Calculations on a Ge dangling bond back-bonded to three Ge atoms near the GeO₂/Ge(001) interface (0.9 Å into the Ge from interface 1, total charge 0, reaction: Ge-H → bare Ge + H in a nearby bond) with RPBE (remark: one path at one site in one model; not checked against measurements) yield a forward barrier of 1.65 eV, a reverse barrier of 0.64 eV and a reaction energy (final less initial state) of 1.01 eV.
Calculations on amorphous La₂O₃ with one added Au atom (charge 0, mean over cells' lowest sites) with HSE06 on r2SCAN geometries (remark: not checked against measurements; a learned potential made the glass; charge or spin leaves the guest in some cells; the glass settled further in some cells) yield a solution energy (against a free Au atom) of -0.63 eV.
With transition-state theory on r2SCAN+rVV10, we obtain for the reaction Si-H + CH3OH → Si-OCH3 + H2 of one molecule with one Si-H bond in hydrogenated amorphous Si network (H₁₂Si₁₀₈) in which 10% of the atoms are H (at one 1.5 Å bond picked as typical, with the attacked Si bonded to H at 1.50, Si at 2.33, Si at 2.35 and Si at 2.48 Å, and the leaving H to 1 Si) (remark: not checked against measurements; a learned potential made the glass; other bonds change too; may be several orders of magnitude too high; the highest of 2 saddles; no tunnelling or back reaction) a log10 of the rate constant in s⁻¹ (once the molecule is beside the bond, 25 °C) of -27.2.
Calculations on a Zn atom (bonded to 4 O at 1.86 to 2.14 Å) in amorphous gallium zinc oxide with an atomic Ga:Zn ratio of 2:1 (defect-free, quenched sample 7) with r2SCAN (remark: such values missed their lab check; a learned potential made the glass) yield a quadrupole coupling C_Q of ⁶⁷Zn of -26.6 MHz and a field-gradient asymmetry η of 0.65.
With LAK ΔSCF on r2SCAN geometries, we obtain for an In atom (neighbours O at 2.16, 2.20, 2.23, 2.27 and 2.29 Å; H at 1.84 Å; nearest metal Ga at 3.13 Å; 1.84 Å from the defect) at interstitial H (charge -1; as H on metal; nearest metals In at 1.8 Å, In at 1.9 Å, Ga at 2.9 Å, Ga at 3.0 Å and Ga at 3.1 Å) in amorphous In-Ga-Zn oxide (In:Ga:Zn = 3:2:1) (remark: not checked against measurements; a learned potential made the glass; usually not the lowest form at this charge; includes a lasting rearrangement of the glass; without the cell's charged background, about 0.2 eV higher per unit of positive charge) a core-level In 3d binding-energy shift (relative to its element's mean in the defect-free film) of 0.27 eV.
Calculations on the oxygen vacancy near the interface between amorphous Al₂O₃ and ZnO(11-20) (5.5 Å into the ZnO from interface 1, total charge +2, reaction: H in the O vacancy + H on a nearby anion → the vacancy + H2) with HISS (remark: one path at one site in one model; not checked against measurements) yield a reverse barrier of 0.47 eV.
With r2SCAN, we obtain for Os on Nb's site in NbC (space group Fm-3m) (rich limits set by the pure elements or spontaneous vacancies, ignoring other compounds) (remark: not checked against measurements) a solution energy (Nb-rich, Os from bulk Os) of 2.49 eV and a solution energy (C-rich, Os from bulk Os) of 2.43 eV.
Calculations on the gas-phase silylation reaction Cu(acac)2 + SiHCl₃ ⟶ Cu(SiCl₃)(acac) + H(acac) (Hacac: acetylacetone (enol), acac: acetylacetonate) with transition-state theory with Eckart tunneling on PBE0-D3(BJ)//ωB97X-D3(BJ) (remark: not checked against measurements) yield a log10 of the rate constant in cm³ molecule⁻¹ s⁻¹ (100 °C, high-pressure limit) of -30.0, a log10 of the rate constant in cm³ molecule⁻¹ s⁻¹ (200 °C, high-pressure limit) of -26.8, a log10 of the rate constant in cm³ molecule⁻¹ s⁻¹ (300 °C, high-pressure limit) of -24.8 and a log10 of the rate constant in cm³ molecule⁻¹ s⁻¹ (400 °C, high-pressure limit) of -23.3.
With HSE06-D3(BJ)//r2SCAN+rVV10, we obtain for the reaction N-SiH2(NEt2)* + NH2 → N-SiH(NH2)(NEt2)* + H (ligand's substitution by a radical; following N-H* + SiH2(NEt2)2 → N-SiH2(NEt2)* + HNEt2; the grafted Si is bonded to one NH of the surface) on β-Si₃N₄(0001) terminated with 6.0 NH₂ and 6.0 NH groups per nm² (1.50 nm² cell) (remark: not checked against measurements; a barrierless path may exist; a higher saddle may lie on the way; a lower path may exist; an electron probably moves on adsorption; the surface has already gained unpaired spins) an activation barrier (from the adsorbed state) of 0.58 eV.
With r2SCAN+rVV10, we obtain for a surface Pt atom (bonded to 9 Pt, and to 2 Si of the adsorbate; 0.2 Å above the adsorbate-free surface's top heavy atom) beside reacted Si2H6 (split into 2 × SiH (on Pt) and 4 × H (on Pt)) on clean (111) surface of platinum (coverage 0.94 per nm²) (remark: other products may be lower) a shortest bond length Pt-Pt of 2.82 Å, a longest bond length Pt-Pt of 2.91 Å and a bond length Pt-Si (to the adsorbate) of 2.30 Å.
With PBEsol, we obtain for the solute Ga on the (100) surface of Cu (space group Fm-3m) (unreconstructed, with the step along [011], on the vicinal (9 -1 1) surface with terraces 11.4 Å wide, one Ga per 7.6 Å of step, with Ga as an adatom on the terrace) a height above the unrelaxed terrace of 1.63 Å and a shortest Ga-Cu distance of 2.44 Å.
With r2SCAN ΔSCF, we obtain for an O atom (bonded to 1 Al at 1.81 Å and 2 Hf at 1.96 to 2.12 Å; bonded to the added Al; 2.0 Å into the monoclinic HfO2(001) from the electrode's outer plane) at Al on Ta's site (0.3 Å outside the electrode's outer plane) in a stack of m-phase HfO₂(001) contacted on both sides by TaN(001) (remark: atoms' shifts narrowly missed their lab check; one small model of the interface; the stack has a lower, rebuilt form; includes a wider rearrangement of the stack; the oxide's binding energies are probably too high) a core-level O 1s binding energy (from the Fermi level, calibrated to one measured line) of 532.12 eV.